DFT results

Q: What does r2SCAN give for tin tungstate (space group #52)?
A: The theoretical density is 7.36 g/cc, the signed distance to the hull of all other phases (positive above) is 2 meV atom⁻¹ and the atomisation energy per atom is 5.79 eV/atom.

Task: estimate the r2SCAN+rVV10 result for HgCaO<sub>2</sub> (space group #166).
Answer: theoretical density 6.68 g/cc, signed distance to the hull of all other phases (positive above) -92 meV atom⁻¹ and atomisation energy per atom 4.11 eV/atom

Q: What does r2SCAN give for Ca<sub>2</sub>Ge<sub>7</sub>O<sub>16</sub> (space group #117)?
A: The theoretical density is 4.66 g/cc, the signed distance to the hull of all other phases (positive above) is 2 meV atom⁻¹ and the atomisation energy per atom is 5.19 eV/atom.

Task: estimate the r2SCAN result for Ti<sub>8</sub>O<sub>13</sub> (space group #148).
Answer: theoretical density 4.08 g/cc, signed distance to the hull of all other phases (positive above) 29 meV atom⁻¹ and atomisation energy per atom 6.73 eV/atom

Task: estimate the r2SCAN+rVV10 result for InNi<sub>2</sub>Sc<sub>2</sub> (space group #127).
Answer: theoretical density 6.41 g/cc, signed distance to the hull of all other phases (positive above) 17 meV atom⁻¹, atomisation energy per atom 4.71 eV/atom and density of states at the Fermi level 0.52 per eV per atom

In experiments on Sr2NiWO6 (tetragonal double perovskite, I4/m), the density is 6.97 g/cm³ (powder, nanostructure, 292 K, X-ray density, nanocrystalline, 49 nm crystallites, XRD Rietveld refinement).
Q: What does r2SCAN+U give for strontium nickel tungstate (space group #87)?
A: The theoretical density is 6.94 g/cc and the signed distance to the hull of all other phases (positive above) is -33 meV atom⁻¹.

Q: What does r2SCAN+rVV10 give for ordered Mg<sub>0.25</sub>Hg<sub>0.5</sub>Cd<sub>0.25</sub>Se (space group #121)?
A: The theoretical density is 6.32 g/cc, the signed distance to the hull of all other phases (positive above) is 28 meV atom⁻¹ and the atomisation energy per atom is 2.58 eV/atom.

Task: estimate the r2SCAN result for ZnHo<sub>2</sub>Sb<sub>4</sub> (space group #115).
Answer: theoretical density 8.04 g/cc, signed distance to the hull of all other phases (positive above) 59 meV atom⁻¹ and density of states at the Fermi level 0.31 per eV per atom

Task: estimate the r2SCAN result for SnAg<sub>2</sub>Ba<sub>2</sub> (space group #15).
Answer: theoretical density 6.54 g/cc, signed distance to the hull of all other phases (positive above) 25 meV atom⁻¹, atomisation energy per atom 3.10 eV/atom and density of states at the Fermi level 0.10 per eV per atom

Task: estimate the r2SCAN+rVV10 result for CuLi<sub>2</sub>Sb (space group #216).
Answer: theoretical density 5.36 g/cc, signed distance to the hull of all other phases (positive above) 32 meV atom⁻¹ and atomisation energy per atom 3.01 eV/atom

Task: estimate the r2SCAN result for Ga<sub>2</sub>Rh (space group #225).
Answer: theoretical density 8.06 g/cc, signed distance to the hull of all other phases (positive above) 96 meV atom⁻¹, atomisation energy per atom 4.18 eV/atom and density of states at the Fermi level 0.46 per eV per atom

Q: What does r2SCAN give for BiCu<sub>4</sub>P<sub>10</sub> (space group #160)?
A: The theoretical density is 4.66 g/cc, the signed distance to the hull of all other phases (positive above) is 23 meV atom⁻¹, the atomisation energy per atom is 3.58 eV/atom and the density of states at the Fermi level is 0.20 per eV per atom.

Q: What does r2SCAN give for Zr4FePt (space group I422)?
A: The theoretical density is 8.59 g/cc, the signed distance to the hull of all other phases (positive above) is 60 meV atom⁻¹, the atomisation energy per atom is 5.93 eV/atom and the density of states at the Fermi level is 0.99 per eV per atom.

Q: What does r2SCAN+rVV10 give for InBaSb (space group #62)?
A: The theoretical density is 5.73 g/cc, the signed distance to the hull of all other phases (positive above) is 0 meV atom⁻¹, the atomisation energy per atom is 3.47 eV/atom and the density of states at the Fermi level is 0.08 per eV per atom.

Task: estimate the r2SCAN result for RuMoZr<sub>2</sub> (space group #225).
Answer: theoretical density 8.83 g/cc, signed distance to the hull of all other phases (positive above) 123 meV atom⁻¹ and density of states at the Fermi level 0.99 per eV per atom

Q: What does r2SCAN+rVV10 give for La<sub>2</sub>CaSb<sub>2</sub> (space group #127)?
A: The theoretical density is 5.79 g/cc, the signed distance to the hull of all other phases (positive above) is -8 meV atom⁻¹, the atomisation energy per atom is 4.52 eV/atom and the density of states at the Fermi level is 0.30 per eV per atom.

Q: What does PBEsol give for GaHfCu<sub>2</sub> (space group #194)?
A: The theoretical density is 10.65 g/cc, the signed distance to the hull of all other phases (positive above) is 12 meV atom⁻¹ and the density of states at the Fermi level is 0.39 per eV per atom.

Q: What does PBEsol give for Hf<sub>2</sub>CSb (space group #194)?
A: The theoretical density is 12.04 g/cc, the signed distance to the hull of all other phases (positive above) is 7 meV atom⁻¹ and the density of states at the Fermi level is 0.45 per eV per atom.

Q: What does r2SCAN give for CuGe<sub>12</sub>Si<sub>16</sub>P<sub>3</sub> (space group #1)?
A: The theoretical density is 3.71 g/cc, the signed distance to the hull of all other phases (positive above) is 70 meV atom⁻¹ and the atomisation energy per atom is 4.21 eV/atom.

Task: estimate the r2SCAN result for Ir<sub>2</sub>Mg<sub>3</sub>P<sub>2</sub> (space group #12).
Answer: theoretical density 7.58 g/cc, signed distance to the hull of all other phases (positive above) 226 meV atom⁻¹, atomisation energy per atom 4.21 eV/atom and density of states at the Fermi level 0.41 per eV per atom

Q: What does r2SCAN+rVV10 give for Al<sub>4</sub>Zn<sub>2</sub>Sr (space group #65)?
A: The theoretical density is 4.08 g/cc, the signed distance to the hull of all other phases (positive above) is 45 meV atom⁻¹, the atomisation energy per atom is 3.10 eV/atom and the density of states at the Fermi level is 0.29 per eV per atom.

Q: What does r2SCAN give for YPd2Al3 (space group P6/mmm)?
A: The theoretical density is 6.07 g/cc, the signed distance to the hull of all other phases (positive above) is -35 meV atom⁻¹, the atomisation energy per atom is 4.75 eV/atom and the density of states at the Fermi level is 0.37 per eV per atom.

Q: What does r2SCAN+rVV10 give for In<sub>2</sub>GeTe<sub>4</sub> (space group #82)?
A: The theoretical density is 5.33 g/cc, the signed distance to the hull of all other phases (positive above) is 111 meV atom⁻¹ and the atomisation energy per atom is 2.98 eV/atom.

Task: estimate the LDA result for Pd<sub>2</sub>Y<sub>3</sub> (space group #148).
Answer: theoretical density 6.98 g/cc, signed distance to the hull of all other phases (positive above) 15 meV atom⁻¹ and density of states at the Fermi level 1.03 per eV per atom